DFT results

According to r²SCAN+U+rVV10, MgMn$_{4}$Cr$_{2}$O$_{12}$ [C2] has a hole mass m$_{h}$ along the layers of 4.5 mₑ, a hole DOS effective mass of 10 mₑ, a 300 K effective density of valence-band states N$_{V}$ of 8.1e+20 cm⁻³, an energy offset ΔE to the next same-spin valence band of 0.07 eV and a splitting between the highest spin-up and highest spin-down valence states of 1.13 eV.

At the r²SCAN+rVV10 level, CaCe2Br6 [C2/m] shows a hole mass m$_{h}$ along the layers of 4.5 mₑ, a hole DOS effective mass of 3.1 mₑ, a 300 K effective density of valence-band states N$_{V}$ of 1.4e+20 cm⁻³ and an energy offset ΔE to the next same-spin valence band of 0.04 eV.

At the r²SCAN+U+rVV10 level, MgMn$_{5}$Br$_{12}$ [C2/m] shows a hole mass m$_{h}$ along the layers of 1.6 mₑ, a hole DOS effective mass of 3.1 mₑ, a 300 K effective density of valence-band states N$_{V}$ of 1.4e+20 cm⁻³, an energy offset ΔE to the next same-spin valence band of 0.00 eV and a splitting between the highest spin-up and highest spin-down valence states of 0.14 eV.

At the r²SCAN+rVV10 level, NaUI4 [C2/m] shows a hole mass m$_{h}$ along the layers of 4.6 mₑ, a hole DOS effective mass of 7.6 mₑ, a 300 K effective density of valence-band states N$_{V}$ of 5.2e+20 cm⁻³, an energy offset ΔE to the next same-spin valence band of 0.00 eV and a splitting between the highest spin-up and highest spin-down valence states of 1.94 eV.

According to r²SCAN+U+rVV10, NiF$_{3}$ [P2/m] has a hole mass m$_{h}$ along the layers of 5.1 mₑ, a hole DOS effective mass of 13 mₑ, a 300 K effective density of valence-band states N$_{V}$ of 1.2e+21 cm⁻³, an energy offset ΔE to the next same-spin valence band of 0.00 eV and a splitting between the highest spin-up and highest spin-down valence states of 0.01 eV.

At the r²SCAN+U+rVV10 level, NiMn$_{2}$O$_{6}$ [C2/m] shows a hole mass m$_{h}$ along the layers of 3.1 mₑ, a hole DOS effective mass of 11 mₑ, a 300 K effective density of valence-band states N$_{V}$ of 8.8e+20 cm⁻³, an energy offset ΔE to the next same-spin valence band of 0.00 eV and a splitting between the highest spin-up and highest spin-down valence states of 0.18 eV.

According to r²SCAN+rVV10, MgRhF$_{6}$ [C2/m] has a hole mass m$_{h}$ along the layers of 17 mₑ, a hole DOS effective mass of 16 mₑ, a 300 K effective density of valence-band states N$_{V}$ of 1.6e+21 cm⁻³, an energy offset ΔE to the next same-spin valence band of 0.18 eV and a splitting between the highest spin-up and highest spin-down valence states of 0.23 eV.

According to r²SCAN+U+rVV10, CrRhCl6 [C2] has a hole mass m$_{h}$ along the layers of 3.5 mₑ, a hole DOS effective mass of 2.5 mₑ, a 300 K effective density of valence-band states N$_{V}$ of 9.7e+19 cm⁻³, an energy offset ΔE to the next same-spin valence band of 0.15 eV and a splitting between the highest spin-up and highest spin-down valence states of 0.05 eV.